Computed values

formula, symmetry, system, theory, remark, result
orthorhombic Mg2GeO4, "Pbam, #55", "neutral magnesium vacancy, 28-atom cell", DFT (r2SCAN), -, net spin moment of the cell 2 μB
Rb2MgCdF6, Fm-3m, "neutral F vacancy, 30-atom cell", DFT (r2SCAN), -, net spin moment of the cell 1 μB; largest spin moment on one atom 0.174 μB
tetragonal Ni2AlO4, "I41/amd, #141", "substitutional silicon on the aluminum site, 1 in 4", HISS, -, net spin moment of the cell 13 μB
tetragonal SrTiO3, -, "substitutional carbon on the oxygen site (4-fold site), 1 in 24", r2SCAN+D3(BJ), -, net spin moment of the cell 2 μB; largest spin moment on one atom 1.073 μB
stannite Cu2CdSnS4, "I-42m, #121", "substitutional cobalt on the tin site, 1 in 4", DFT (r2SCAN), "doubtful: the moment doesn't fit the electron count, so bands are partly filled on this k-mesh", net spin moment of the cell 2.111 μB; largest spin moment on one atom 2.168 μB
hexagonal La3MnGaS7, "P63, #173", "neutral lanthanum vacancy, 24-atom cell", DFT (r2SCAN), not the ground state, net spin moment of the cell 7 μB; largest spin moment on one atom 3.737 μB
six-layer hexagonal BaRuO3, -, "substitutional titanium on the ruthenium site (site 2 of 2), 1 in 6", DFT (r2SCAN), doubtful, net spin moment of the cell 4 μB
orthorhombic Y3ScO6, "Cmc21, #36", "substitutional hafnium on the scandium site, 1 in 4", optPBE-vdW, -, net spin moment of the cell 0.999 μB; largest spin moment on one atom 0.208 μB
cubic CsRbHgTe, "F-43m, #216", "substitutional antimony on the tellurium site, 1 in 8", AM05, -, net spin moment of the cell 0.999 μB
trigonal BeHg2Te3, "P3m1, #156", "neutral mercury vacancy (site 1 of 4), 36-atom cell", r2SCAN+rVV10, doubtful, net spin moment of the cell 0.000 μB
tetragonal Ag2TlAlS4, "I-4, #82", "substitutional zinc on the silver site (site 1 of 2), 1 in 8", hybrid DFT (HSE06), doubtful, net spin moment of the cell 0.001 μB; largest spin moment on one atom 0.000 μB
monoclinic YSeO3F, "P21/m, #11", "substitutional arsenic on the oxygen site (3-fold site), 8.33% As", DFT (PBEsol), -, net spin moment of the cell 1 μB; largest spin moment on one atom 0.396 μB
monoclinic InVO4, "C2/m, #12", "substitutional tellurium on the indium site (site 1 of 2), 25% Te", r2SCAN+rVV10, -, net spin moment of the cell 1 μB; largest spin moment on one atom 0.178 μB
tetragonal MgGeAs2, "I-42d, #122", "substitutional vanadium on the germanium site, 1 in 8", PBEsol+U, -, net spin moment of the cell 1 μB; largest spin moment on one atom 1.480 μB
monoclinic ordered Ge0.5Si0.5O2, "Cm, #8", "substitutional boron on the germanium site, 25% B", DFT (r2SCAN), -, net spin moment of the cell 1 μB; largest spin moment on one atom 0.405 μB
monoclinic BaBiBO4, "C2/m, #12", "neutral bismuth vacancy, 42-atom cell", DFT (PBEsol), -, net spin moment of the cell 1 μB; largest spin moment on one atom 0.271 μB